Computed values

Compound  Space group  System  Theory  Remark  Interstitial B–vacancy binding energy without zero-point correction (positive = attractive) [eV]  Trapping energy of interstitial boron at the vacancy (positive if trapping is favourable, including r2SCAN zero-point energy) [eV]
V2N  P-31m  B trapped at a vacancy of V, B coordinated by 1 N  RPBE on rescaled r2SCAN geometries  not checked against measurements; the lowest interstitial has a host atom off its site, which may take a high barrier to reach; in the undisturbed crystal it would dissolve less, bind to vacancies more strongly and perhaps move faster  0.25  0.28